Task: estimate the PBE result for HgPbSSe (Pmm2) (remark: doubtful).
Answer: CBM effective mass 0.25 m_0

Task: estimate the GFN1-xTB (tight binding) result for TiSi6C7 (R3m) (+0.75% uniaxial strain along [0001]).
Answer: CBM effective mass 1.72 m_0